zinc-blende AsGa in F-43m, Mn incorporated on the Ga sublattice, q = -1, 5 unpaired spins
functional: PBEsol
on-site force constant of Mn (in any direction): 8.3 eV/Å²

wurtzite GaN in P63mc, Mn incorporated on the Ga sublattice, uncharged, 4 unpaired e⁻
functional: PBEsol
remark: from a small supercell, whose images affect the defect strongly; sensitive to a small gap between the defect's levels
on-site force constant of Mn (softest direction): 9.5 eV/Å²
on-site force constant of Mn (intermediate direction): 16.0 eV/Å²
on-site force constant of Mn (stiffest direction): 16.6 eV/Å²

zinc-blende GeSi in F-43m, Mn incorporated on the Ge sublattice, ordered supercell, q = 0, 3 unpaired spins
functional: PBEsol
remark: rough, as its electronic state depends on the k-points
on-site force constant of Mn (softest direction): 9.5 eV/Å²
on-site force constant of Mn (intermediate direction): 9.5 eV/Å²
on-site force constant of Mn (stiffest direction): 11.4 eV/Å²

4H-CSi, Mn incorporated on the Si sublattice, -2 charge state with 5 unpaired electrons, at the Si k site of the 4H polytype
functional: HSE06
on-site force constant of Mn (softest direction): 15.0 eV/Å²
on-site force constant of Mn (intermediate direction): 15.0 eV/Å²
on-site force constant of Mn (stiffest direction): 15.5 eV/Å²